Simulation summary

RPBE predicts that an N dangling bond (backed by two Si) near the interface of Si₃N₄ on the polar faces of GaN (3.3 Å into the amorphous Si3N4 from interface 1, the Ga face, (0001), of GaN against Si3N4, total charge 0, reaction: N• + H2 → N-H + H) (remark: one path at one site in one model; not checked against measurements) has an energy of the reaction-path starting point relative to the neutral dangling bond and H₂ at infinite separation of 0.82 eV, a relative energy of the transition state (zero: separated neutral dangling bond and H₂ gas molecule) of 0.98 eV, an energy change from the isolated neutral dangling bond and gaseous H₂ to the final state of 0.49 eV and an energy of the separated products relative to the separated reactants of 0.15 eV.